Calculated properties

Q: What does PBEsol on r2SCAN geometries give for 1/2[1-10](111) slip in titanium monoaluminide in P4/mmm, no. 123 (under 3% tensile strain along the plane's normal, counting the work against that constant stress) (remark: not checked against measurements)?
A: The unstable stacking fault energy γ_usf with relaxation only normal to the slip plane is 736 mJ/m².

Task: estimate the r2SCAN result for 1/2[1-10](111) slip in indium monoantimonide in F-43m, no. 216 (in the shuffle set) (remark: not checked against measurements).
Answer: unstable stacking fault energy γ_usf with in-plane relaxation also allowed 671 mJ/m² and position of the unstable stacking fault as a fraction of the slip vector (normal and lateral relaxation) 0.5